Simulation summary

IrNb3 (#223), (211)-oriented surface
functional: DFT (r2SCAN)
surface energy per unit area: 2.82 J m-2

V4GaC2 (P63/mmc), (10-11) surface
functional: DFT (r2SCAN)
surface energy per unit area: 2.58 J m-2

Sc2FeRu2Rh3B2 (Pbam), (130) surface
functional: DFT (r2SCAN)
surface energy per unit area: 2.50 J m-2

Ag2Au2In (C2/c), (22-1) surface
functional: DFT (r2SCAN)
surface energy per unit area: 0.84 J m-2

Ba2ZnP2O8 (#12), (001)-oriented surface
functional: DFT (r2SCAN)
surface energy per unit area: 0.38 J m-2

P2Cl4 (#14), (30-4)-oriented surface
functional: r2SCAN+rVV10
surface energy per unit area: 0.12 J m-2

PdSe2I6 (P-1), (1-21) surface
functional: r2SCAN+rVV10
surface energy per unit area: 0.20 J m-2

Ti2Ge3 (Cmce), (130) surface
functional: DFT (r2SCAN)
surface energy per unit area: 1.32 J m-2

TiCoBi (F-43m), (110) surface, no spin
functional: DFT (r2SCAN)
surface energy per unit area: 1.54 J m-2

BePt2Fe (#139), (112)-oriented surface
functional: DFT (r2SCAN)
surface energy per unit area: 1.68 J m-2

Ta2Ti4C5 (#12), (131)-oriented surface
functional: DFT (r2SCAN)
surface energy per unit area: 2.12 J m-2

MnCdTe2 (#160), (01-15)-oriented surface
functional: r2SCAN+rVV10
remark: may be polar
surface energy per unit area: 0.53 J m-2

Al8SbAs7 (#216), (311)-oriented surface
functional: DFT (r2SCAN)
surface energy per unit area: 1.00 J m-2

AlMg3N (#221), (310)-oriented surface
functional: DFT (r2SCAN)
surface energy per unit area: 1.02 J m-2

Sm2FeGe4 (Amm2), (001) surface
functional: DFT (PBEsol)
surface energy per unit area: 1.05 J m-2

CoFe3 (#123), (210)-oriented surface
functional: DFT (r2SCAN)
surface energy per unit area: 2.77 J m-2